Compound	Symmetry	Case	Theory	Result
Rb6O2Se	P31m	at 300 K	r2SCAN+rVV10	median phonon group velocity (heat-carrying modes, minimum-κ direction) 0.96 km/s; median lifetime of heat-carrying phonons along the direction of lowest thermal conductivity 8.4 ps
CsSi(P2O7)F	P21	at 300 K	r²SCAN	median phonon group velocity (heat-carrying modes, minimum-κ direction) 1.4 km/s; median lifetime of heat-carrying phonons along the direction of lowest thermal conductivity 15 ps
KZnAs (potassium zinc arsenide)	P63/mmc	at 600 K	r2SCAN+rVV10	median phonon group velocity (heat-carrying modes, minimum-κ direction) 1.6 km/s; median lifetime of heat-carrying phonons along the direction of lowest thermal conductivity 4.6 ps
In2CrF6 (indium chromium fluoride)	P-1	at 300 K	r2SCAN+U	median phonon group velocity (heat-carrying modes, minimum-κ direction) 1.3 km/s; median lifetime of heat-carrying phonons along the direction of lowest thermal conductivity 3.9 ps
BaMn2O4 (barium manganese oxide)	P21/m	at 600 K	r2SCAN+U	median phonon group velocity (heat-carrying modes, minimum-κ direction) 2.3 km/s; median lifetime of heat-carrying phonons along the direction of lowest thermal conductivity 5.5 ps
Ba3Hf2O5S2	I4/mmm	at 300 K	r²SCAN	median group speed of heat-carrying modes in the direction of best heat conduction 2.0 km/s; median lifetime of heat-carrying phonons along the direction of highest thermal conductivity 7.0 ps
AuP	Imma	at 600 K	r²SCAN	median phonon group velocity (heat-carrying modes, minimum-κ direction) 1.2 km/s; median lifetime of heat-carrying phonons along the direction of lowest thermal conductivity 21 ps
YPSe2S2	P-1	at 300 K	r2SCAN+rVV10	median phonon group velocity (heat-carrying modes, minimum-κ direction) 1.1 km/s; median lifetime of heat-carrying phonons along the direction of lowest thermal conductivity 26 ps
RhSb3S8	R-3m	at 600 K	r2SCAN+rVV10	median phonon group velocity (heat-carrying modes, minimum-κ direction) 1.4 km/s; median lifetime of heat-carrying phonons along the direction of lowest thermal conductivity 31 ps
AuAsO2	C2	at 600 K	r2SCAN+rVV10	median group speed of heat-carrying modes in the direction of best heat conduction 1.5 km/s; median lifetime of heat-carrying phonons along the direction of highest thermal conductivity 3.5 ps
Mn3SbTe3	P63/m	at 300 K	r2SCAN+rVV10	median phonon group velocity (heat-carrying modes, minimum-κ direction) 1.1 km/s; median lifetime of heat-carrying phonons along the direction of lowest thermal conductivity 16 ps
CsNbO3	P21/c	at 600 K	r²SCAN	median group speed of heat-carrying modes in the direction of best heat conduction 1.2 km/s; median lifetime of heat-carrying phonons along the direction of highest thermal conductivity 0.49 ps